Computed values

[r2SCAN meta-GGA] Zn2Ga2Bi (space group I4/mmm, #139): Zn 3d PDOS at EF (states/eV/Zn atom) = 0.010, Ga 4s PDOS at EF (states/eV/Ga atom) = 0.10, Ga 4p PDOS at EF (states/eV/Ga atom) = 0.28, Bi 6s PDOS at EF (states/eV/Bi atom) = 0.022, Bi 6p PDOS at EF (states/eV/Bi atom) = 0.51
[r2SCAN meta-GGA] Sc4Zn (space group I4/mmm, #139): Sc 3d PDOS at EF (states/eV/Sc atom) = 0.83, Zn 3d PDOS at EF (states/eV/Zn atom) = 0.014
[r2SCAN meta-GGA] LaNiAu (space group P21/c): La 5d PDOS at EF (states/eV/La atom) = 0.72, La 4f PDOS at EF (states/eV/La atom) = 0.084, Ni 3d PDOS at EF (states/eV/Ni atom) = 0.46, Au 5d PDOS at EF (states/eV/Au atom) = 0.060
[r2SCAN meta-GGA] Y4Ge5Si2 (space group P2/m): Y 4d PDOS at EF (states/eV/Y atom) = 0.30, Ge 4s PDOS at EF (states/eV/Ge atom) = 0.061, Ge 4p PDOS at EF (states/eV/Ge atom) = 0.20, Si 3p PDOS at EF (states/eV/Si atom) = 0.14